{"formula": "Si-I", "case": "vanadium at an interstitial site, charge +1, spin 2, about D2d symmetry, nucleus: Si with 4 Si at 2.35 to 2.41 Å and 1 V at 2.74 Å, 2.74 Å from the atom with the most spin, mean of 4 alike", "xc": "DD-PBE0 on HSE06 geometries", "remark": "the ground state is unsure", "spin-up minus spin-down electron count in the atom's Voronoi cell [electrons]": 0.086}